Simulation summary

TiSi4C5 [R3m] was studied in WC, where its calculated minimum direct energy gap equals 1.399 eV.
A 2D slab of PdBr2 was studied in DFT-HSE06 (remark: doubtful: this k-mesh is coarse for a metal), where its work function equals 5.76 eV.
Within RPBE, Ir2TlPb2 [P-3m1] is found to have a total DOS at the Fermi energy of 0.330 states/eV per atom.
Within DFT-PBE, In3Au5Se4 [C2/m] is found to have an E_form of -0.08 eV per atom.
Cr3Au4Cu6 [P6_3/mmc] was studied in DFT-PBE, where its unit-cell edge length a equals 4.902 Å and its cell length c equals 17.92 Å.
Within DFT (LDA), MoCo [P4/mmm] (remark: doubtful: it includes the strain energy of another functional's geometry) is found to have an E_form of 0.16 eV per atom.
HfZr3C4 [Pm-3m] (uniaxially strained by +2% along [111]) was studied in DFT-r2SCAN, where its atomic volume equals 13.1 A^3/atom.
Within WC, Ga2NP [P3m1] (+2% biaxial strain in the (0001) plane, other dimensions held) is found to have a density of electronic states g(E) within roughly 0.2 eV on either side of the Fermi level of 0.087 states/eV per atom.